formula & space group & functional & result \\
\hline
ZrAuF$_{6}$ & P$\bar{1}$, No. 2 & HSE06+D3(BJ) & softest optical mode frequency at q = 0 (negative if unstable) 40.82 cm^-1 \\
Ca$_{2}$AuZn$_{3}$ & Cm, No. 8 & r2SCAN+SOC & calculated E$_{gap}$ 0.00 eV \\